Simulation summary

According to r2SCAN, Sr2CaF6 (Immm, orthorhombic) has an enthalpy of formation of -4.23 eV atom⁻¹.
At the BEEF-vdW level, NaZr2PTe2 (R-3m, rhombohedral) shows an enthalpy of formation of -1.13 eV atom⁻¹.
According to BEEF-vdW, In3Ga3AlSb7 (R3m, rhombohedral) (remark: doubtful: it includes the strain energy of another functional's geometry) has an enthalpy of formation of -0.11 eV atom⁻¹.
At the MS-B86bl level, AlTlBi2 (I-42d, tetragonal) shows an enthalpy of formation of 0.12 eV atom⁻¹.
At the r2SCAN level, Mg6SnS8 (Fm-3m) shows an enthalpy of formation of -1.46 eV atom⁻¹.
According to PBEsol, LuZnGa3 (I4mm) has an enthalpy of formation of -0.32 eV atom⁻¹.
According to r2SCAN+D3(BJ)-ATM, Zn2SnGe2O8 (C2/m, monoclinic) (remark: doubtful: it includes the strain energy of another functional's geometry) has an enthalpy of formation of -1.73 eV atom⁻¹.
According to r2SCAN+SOC, Cu2IrHg (P4/mmm) has an enthalpy of formation of 0.18 eV atom⁻¹.